crystal & symmetry & case & functional & remark & result \\
\hline
monoclinic ZrO$_2$ & - & (C$_{O}$–Si$_{Zr}$) defect complex, charge -1, spin 1/2, on the O site with 4 Zr at a mean 2.21 Å, about C1 symmetry, nucleus: Zr with 6 O at 2.03 to 2.35 Å and 1 C at 2.35 Å, 2.35 Å from the atom with the most spin & r2SCAN on HSE06 geometries & this charge is never the stable one; the isotropic part is numerically unsure by about 3 MHz; the isotropic part lacks core polarization; in a test radical the isotropic part was over 25% off the all-electron value & isotropic ⁹¹Zr hyperfine coupling a -8.29 MHz \\
adsorbate-free Al(111) surface & - & ordered monolayer of the thiol C6H6S (R-SH → RS* + ½ H2, R = phenyl), 3.63 molecules per nm², 1 per cell & r2SCAN+rVV10 on rev-vdW-DF2 geometries & this kind of calculation missed its lab check; such changes were mostly too negative; a thicker slab binds a little more weakly & change in work function on coating -0.65 eV \\
fluorinated ($\bar{1}$11) facet of m-HfO$_2$ carrying 18.3 F per square nanometre & - & reaction Hf* + 4 F* + 4 H2(g) → Hf vacancy + HfH4(g) + 4 HF(g) at a top Hf atom (originally bonded to 6 F; already out on the surface, 6.3 Å from its lattice site), in a rebuilt form of the surface, 1.31 nm² cell & RPBE//r2SCAN+rVV10 & r2SCAN+rVV10 missed its lab check on which materials etch; the last uptake includes an O atom's return to its site; the surface has many rebuilt forms, and lower ones may exist; the surface is metastable, as it has a lower form & overall reaction energy per atom removed 9.84 eV \\
the reaction SiH4* → SiH3* + H* on Si-terminated tetragonal MoSi2(112) precovered with 6.5 Br per nm² & - & 1.24 nm² cell & harmonic transition-state theory on optB88-vdW//rev-vdW-DF2 & the same calculation in rev-vdW-DF2 missed its lab check on clean surfaces' barriers; the surface itself rearranges; the layer rearranges into a higher form than its reference, and a lower one may exist; the layer has a lower arrangement that the search missed & log10 of the backward rate constant in s⁻¹ (300 °C, per site at unit coverages) 6.8 \\
Pd monomer at a close-packed step on Ni(100) & - & - & transition-state theory on RPBE & the same calculation in r2SCAN+rVV10 missed its lab check on barriers & rate per path of hopping on the terrace (25 °C) 42 s⁻¹; rate per path of hopping on the terrace (100 °C) 6200 s⁻¹; rate per path of hopping on the terrace (250 °C) 1.9e+06 s⁻¹; rate per path of hopping on the terrace (400 °C) 4.4e+07 s⁻¹ \\
unsupported (111) nanosheet comprising 6 cationic layers of orthorhombic Pca21-ZrO$_2$ & - & polar axis c, with 1 × (OH⁻ added on the positive face and H⁺ added on the negative face), doped with 2 Gd for Zr and 1 O vacancy per 46 Å² cell, dopants in the outermost cation layer at the polarization's positive face & r2SCAN+rVV10 & not checked against measurements; includes a lasting rearrangement of the host & mean change on doping in the bond vectors of cation layer 1 (counted from the polarization's positive face) 0.53 Å; mean change on doping in the bond vectors of cation layer 2 (counted from the polarization's positive face) 0.12 Å; mean change on doping in the bond vectors of cation layer 3 (counted from the polarization's positive face) 0.03 Å; mean change on doping in the bond vectors of cation layer 4 (counted from the polarization's positive face) 0.01 Å; mean change on doping in the bond vectors of cation layer 5 (counted from the polarization's positive face) 0.00 Å; mean change on doping in the bond vectors of cation layer 6 (counted from the polarization's positive face) 0.00 Å \\
cubic Y$_2$O$_3$ & Ia$\bar{3}$, No. 206 & (Si$_{Y}$–V$_{O}$) defect complex, charge 0, spin 1/2, on the Y site with 6 O at a mean 2.28 Å, about C1 symmetry, nucleus: Y with 5 O at 2.21 to 2.32 Å, 3.22 Å from the atom with the most spin & PBEsol on HSE06 geometries & this charge is never the stable one & net spin on the atom (in its Voronoi cell) 0.085 electrons \\
oxidation by aqueous H$_2$O$_2$ of the Si–Si bond in silicon modeled as a SiH$_2$(SiH$_3$)–SiH$_3$ cluster & - & 6 further explicit waters, etchant at 1 mol/L, multistep oxidation & LC-ωPBE-D3(BJ)/SMD//B3LYP-D4 & this method missed its lab check & Gibbs energy of the reactant complex relative to the separated reactants (25 °C) 28.0 kJ/mol; Gibbs energy of the first transition state relative to the separated reactants (Si-O forms, 25 °C) 94.9 kJ/mol; Gibbs energy of the intermediate relative to the separated reactants (with the bond whole, 25 °C) 93.8 kJ/mol; Gibbs energy of the second transition state relative to the separated reactants (Si-O forms, Si-Si breaks, O-O breaks and H transfer, 25 °C) 144.3 kJ/mol; Gibbs energy of the product complex relative to the separated reactants (25 °C) -453.0 kJ/mol \\
amorphous In-Ga-Zn oxide (In:Ga:Zn = 3:2:1) & - & O atom (bonded to 2 In and 2 Ga; 3.94 Å from the defect) at interstitial H (charge -1; as H on metal; nearest metals Ga at 1.7 Å, Ga at 1.9 Å, Ga at 2.8 Å, Ga at 2.9 Å and In at 3.3 Å) & HSE06 on r2SCAN geometries & such values missed their lab check; a learned potential made the glass; usually not the lowest form at this charge & quadrupole coupling C_Q of ¹⁷O 1.25 MHz \\
CH$_3$N(CH$_3$)CH$_2$CH$_2$NCH$_3$* → CH$_3$N(CH$_3$)CH$_2$CHNCH$_3$* + H* on the Al-terminated NiAl(100) surface & - & - & rev-vdW-DF2 & - & C-H distance in the transition state (breaking bond) 1.79 Å; magnitude of the transition state's imaginary frequency (rigid slab) 509 cm-1; net Bader charge on the adsorbate in the transition state -1.28 e; zero-point correction to the forward barrier -0.19 eV \\
a single Rh adatom at an A step (with a square microfacet) of Pd(111) & - & - & r2SCAN+rVV10 & the adatom is metastable, as it's lower once it enters or rearranges the surface; the slab's magnetism may be an artefact & energy at the step's foot relative to the terrace -1.127 eV \\
amorphous indium gallium zinc oxide with an atomic ratio of In:Ga:Zn = 1:1:4 & - & Zn atom (neighbours O at 1.89, 1.90 and 1.91 Å; nearest metal Ga at 3.16 Å; 2.19 Å from the defect) at an O vacancy (charge +2; the missing O was bonded to 2 In and 2 Zn; nearest metals Zn at 2.2 Å, Zn at 2.2 Å, Ga at 2.7 Å, In at 2.8 Å and In at 2.9 Å) & r2SCAN ΔSCF & not checked against measurements; a learned potential made the glass; without the cell's charged background, about 0.2 eV higher per unit of positive charge & core-level Zn 2p binding-energy shift (relative to its element's mean in the defect-free film) 0.67 eV \\